DFT-HSE06 predicts that LaCuSn in P63mc (remark: doubtful) has an atomic volume of 25.2 Å³/atom.
GAM predicts that TiAuAl in P-6m2 has an atomic volume of 16.7 Å³/atom.
DFT-r2SCAN gives NaMoCl6 in R-3 an atomic volume of 25.5 Å³/atom.
DFT-r2SCAN predicts that Zr2PtPdSi2 in Pmn21 has an atomic volume of 16.4 Å³/atom.
r²SCAN+D3(BJ) gives Nb2CSe2 in R-3m an atomic volume of 17.3 Å³/atom.
DFT-PBEsol predicts that YNiSi2 in R-3m has an atomic volume of 16.1 Å³/atom.
DFT-PBEsol predicts that RbNaO in R-3m (remark: doubtful: two programs disagree under PBEsol) has an atomic volume of 22.7 Å³/atom.
DFT-PBEsol predicts that Zr5C2N3 in P-6m2 has an atomic volume of 12.5 Å³/atom.
MACE-MPA-0 (machine-learned potential) predicts that Fe4As3PTe4 in P1 has an atomic volume of 17.5 Å³/atom.
MACE-MPA-0 (machine-learned potential) predicts that BaNi2As2 in C2/m has an atomic volume of 20.4 Å³/atom.
DFT-PBEsol gives ScInAl2N4 in R-3m (external pressure of 10 GPa) an atomic volume of 9.7 Å³/atom.
DFT-PBEsol gives CdGaSbSe in R3m ((0001) in-plane biaxial strain of -1%) an atomic volume of 27.9 Å³/atom.